First-principles data

the gas-phase dissociative electron attachment e⁻ + AlHMe → AlH + CH3⁻ was studied in B2GP-PLYP-D3(BJ)//ωB97X-D3(BJ) (remark: not checked against measurements), where its thermodynamic threshold (T = 0 K) equals 1.99 eV.
Within CCSD(T)//ωB97X-D3(BJ), the gas-phase dissociative ionization e⁻ + MoCl(NH2) → Mo(NH2) + Cl⁺ + 2 e⁻ (remark: not checked against measurements; a structure keeps a stray imaginary mode) is found to have a thermodynamic threshold (T = 0 K) of 17.37 eV.
Within PBE0-D3(BJ)//ωB97X-D3(BJ), dissociative electron ionisation of an isolated CrOBr<sub>2</sub> molecule giving neutral CrBr<sub>2</sub>, O⁺ and 2 outgoing electrons (remark: not checked against measurements) is found to have a thermodynamic threshold (T = 0 K) of 18.24 eV.
Within PBE0-D3(BJ)//ωB97X-D3(BJ), the electron-induced heterolytic cleavage BrF<sub>5</sub> → BrF<sub>4</sub>⁺ + F⁻ in the gas phase (remark: not checked against measurements) is found to have a thermodynamic threshold (T = 0 K) of 9.96 eV.
Within PBE0-D3(BJ)//ωB97X-D3(BJ), the gas-phase dissociative ionization e⁻ + ZnMe(CH2SiMe3) → Zn(CH2SiMe3)⁺ + CH3 + 2 e⁻ (remark: not checked against measurements) is found to have a thermodynamic threshold (T = 0 K) of 9.92 eV.
Within B2GP-PLYP-D3(BJ)//ωB97X-D3(BJ), the gas-phase dissociative electron attachment e⁻ + IrF2Cl → IrFCl⁻ + F (remark: not checked against measurements) is found to have a thermodynamic threshold (T = 0 K) of 0.43 eV.
the gas-phase dissociative electron attachment e⁻ + HfCp2(OMe)2 → HfCp2(OMe) + OCH3⁻ was studied in r²SCAN-D4//ωB97X-D3(BJ) (remark: not checked against measurements), where its thermodynamic threshold (T = 0 K) equals 2.72 eV.
Within PBE0-D3(BJ)//ωB97X-D3(BJ), the gas-phase ion-pair formation e⁻ + InCl2(NH2) → InCl(NH2)⁺ + Cl⁻ + e⁻ (remark: not checked against measurements) is found to have a thermodynamic threshold (T = 0 K) of 7.69 eV.
Within r²SCAN-D4//ωB97X-D3(BJ), the gas-phase dissociative electron attachment e⁻ + SbHMe2 → SbMe2 + H⁻ (remark: not checked against measurements) is found to have a thermodynamic threshold (T = 0 K) of 2.05 eV.
the gas-phase dissociative electron attachment e⁻ + TiMe → Ti⁻ + CH3 was studied in PBE0-D3(BJ)//ωB97X-D3(BJ) (remark: not checked against measurements), where its thermodynamic threshold (T = 0 K) equals 2.10 eV.
Within r²SCAN-D4//ωB97X-D3(BJ), the gas-phase dissociative ionization e⁻ + InOCl → InO + Cl⁺ + 2 e⁻ (remark: not checked against measurements) is found to have a thermodynamic threshold (T = 0 K) of 16.35 eV.
Within B2GP-PLYP-D3(BJ)//ωB97X-D3(BJ), the gas-phase dissociative electron attachment e⁻ + Ti(vinyl)4 → Ti(vinyl)3⁻ (rearranged) + C2H3 (remark: not checked against measurements; a ground state's spin is unsure) is found to have a thermodynamic threshold (T = 0 K) of 2.35 eV.
the EI fragmentation Ir(C<sub>2</sub>H<sub>4</sub>)(CO) + e⁻ → [CO]⁺ + Ir(C<sub>2</sub>H<sub>4</sub>) + 2e⁻ (gas phase) was studied in PBE0-D3(BJ)//ωB97X-D3(BJ) (remark: not checked against measurements), where its thermodynamic threshold (T = 0 K) equals 16.51 eV.
the gas-phase dissociative ionization e⁻ + GaMe2(OAc) → GaMe2⁺ + OAc + 2 e⁻ was studied in r²SCAN-D4//ωB97X-D3(BJ) (remark: not checked against measurements), where its thermodynamic threshold (T = 0 K) equals 10.68 eV.
Within PBE0-D3(BJ)//ωB97X-D3(BJ), the gas-phase ion-pair formation e⁻ + BCl(NMe3) → B(NMe3)⁺ + Cl⁻ + e⁻ (remark: not checked against measurements) is found to have a thermodynamic threshold (T = 0 K) of 6.61 eV.
gas-phase negative ion formation via e⁻ + HfH<sub>2</sub>F → HfH<sub>2</sub> + F⁻ was studied in B2GP-PLYP-D3(BJ)//ωB97X-D3(BJ) (remark: not checked against measurements; a structure keeps a stray imaginary mode), where its thermodynamic threshold (T = 0 K) equals 3.80 eV.
the gas-phase dissociative electron attachment e⁻ + TiCpF → TiCp + F⁻ was studied in PBE0-D3(BJ)//ωB97X-D3(BJ) (remark: not checked against measurements; a ground state's spin is unsure), where its thermodynamic threshold (T = 0 K) equals 3.38 eV.
Within CCSD(T)//ωB97X-D3(BJ), the gas-phase dissociative electron attachment e⁻ + AlCpH2 → AlCpH + H⁻ (remark: not checked against measurements) is found to have a thermodynamic threshold (T = 0 K) of 2.64 eV.
Within B2GP-PLYP-D3(BJ)//ωB97X-D3(BJ), the gas-phase dissociative ionization e⁻ + SnH3(NEt2) → SnH3 + NEt2⁺ (rearranged) + 2 e⁻ (remark: not checked against measurements) is found to have a thermodynamic threshold (T = 0 K) of 7.65 eV.
Within r²SCAN-D4//ωB97X-D3(BJ), the GeH<sub>3</sub>⁺ + SH + 2e⁻ channel in electron ionization of gas-phase GeH<sub>3</sub>(SH) (remark: not checked against measurements) is found to have a thermodynamic threshold (T = 0 K) of 11.35 eV.
Within B2GP-PLYP-D3(BJ)//ωB97X-D3(BJ), gas-phase negative ion formation via e⁻ + ZnCl(OH) → Zn(OH) + Cl⁻ (remark: not checked against measurements) is found to have a thermodynamic threshold (T = 0 K) of 0.90 eV.
Within B2GP-PLYP-D3(BJ)//ωB97X-D3(BJ), the gas-phase dissociative electron attachment e⁻ + MnCp(OH) → MnCp⁻ + OH (remark: not checked against measurements) is found to have a thermodynamic threshold (T = 0 K) of 3.39 eV.
the gas-phase dissociative electron attachment e⁻ + SnMe(NMe2) → Sn(NMe2)⁻ + CH3 was studied in B2GP-PLYP-D3(BJ)//ωB97X-D3(BJ) (remark: not checked against measurements), where its thermodynamic threshold (T = 0 K) equals 1.81 eV.
Within B2GP-PLYP-D3(BJ)//ωB97X-D3(BJ), the SF<sub>5</sub>⁻ + CF<sub>3</sub> channel of dissociative attachment to CF<sub>3</sub>SF<sub>5</sub> in the gas phase (parent molecule: trifluoromethylsulfur pentafluoride) (remark: not checked against measurements) is found to have a thermodynamic threshold (T = 0 K) of -1.42 eV.
Within r²SCAN-D4//ωB97X-D3(BJ), the gas-phase dissociative electron attachment e⁻ + Si(nPr)F2 → Si(nPr)F⁻ + F (remark: not checked against measurements) is found to have a thermodynamic threshold (T = 0 K) of 4.78 eV.
the gas-phase dissociative ionization e⁻ + SiCl2(CO) → SiCl(CO) + Cl⁺ + 2 e⁻ was studied in PBE0-D3(BJ)//ωB97X-D3(BJ) (remark: not checked against measurements), where its thermodynamic threshold (T = 0 K) equals 16.54 eV.
Within B2GP-PLYP-D3(BJ)//ωB97X-D3(BJ), the gas-phase dissociative electron attachment e⁻ + ZnHEt → ZnH + C2H5⁻ (remark: not checked against measurements) is found to have a thermodynamic threshold (T = 0 K) of 3.15 eV.
the gas-phase dissociative ionization e⁻ + V(NEtMe)3 → V(NEtMe)2 + NEtMe⁺ (rearranged) + 2 e⁻ was studied in PBE0-D3(BJ)//ωB97X-D3(BJ) (remark: not checked against measurements), where its thermodynamic threshold (T = 0 K) equals 8.28 eV.
the gas-phase dissociative electron attachment e⁻ + SnH2(iPr) → SnH2 + iPr⁻ was studied in r²SCAN-D4//ωB97X-D3(BJ) (remark: not checked against measurements), where its thermodynamic threshold (T = 0 K) equals 1.76 eV.
H-atom loss on electron ionization of gaseous CH<sub>2</sub>FCH<sub>2</sub>F (products: CH<sub>2</sub>FCHF⁺ + H + 2 e⁻) (parent molecule: 1,2-difluoroethane) was studied in r²SCAN-D4//ωB97X-D3(BJ), where its thermodynamic threshold (T = 0 K) equals 12.51 eV.
the gas-phase dissociative ionization e⁻ + Pt(CO)3(NH3) → Pt(CO)2(NH3)⁺ + CO + 2 e⁻ was studied in PBE0-D3(BJ)//ωB97X-D3(BJ) (remark: not checked against measurements), where its thermodynamic threshold (T = 0 K) equals 8.27 eV.
the gas-phase dissociative electron attachment e⁻ + PtF5 → PtF4 + F⁻ was studied in PBE0-D3(BJ)//ωB97X-D3(BJ) (remark: not checked against measurements), where its thermodynamic threshold (T = 0 K) equals -1.94 eV.